Computed values

When a (100) slab of Hf4IrRu3 (I4/mmm) (film thickness 4.6 Å) is calculated with HISS, the E_vac − EF is 4.18 eV.